## Cl substituting for Co at the coincidence interface of Si-terminated CoSi2(111) with Ta-terminated WC-type TaN(0001), one solute atom per 0.86 nm², matched at 7:12 surface cells, rotated by 10.9°, TaN strained by -2.2% and -2.2%
DFT (r2SCAN) results
remark: not checked against measurements; an idealized interface, with no sites tried inside the TaN; the conductor would break within itself first
free-surface segregation energy from a substitutional site in bulk CoSi2 (negative if bound) (solute on the TaN fracture surface): -5.21 eV